First-principles data

r2SCAN run on an O vacancy with added N near the interface of amorphous Al2O3 on amorphous InGa3Zn2O8, 1.1 Å into the amorphous InGa3Zn2O8 from interface 1 (remark: one site in one model; the glass itself may hold the carrier; the passivant doesn't stay bonded at the defect; includes a wider rearrangement of the stack; an unsure charge correction; its depth differs with its charge; the same calculation in HSE06 missed its lab check) finished: transition level above valence band of amorphous InGa3Zn2O8 (+5/+4) = 0.46 eV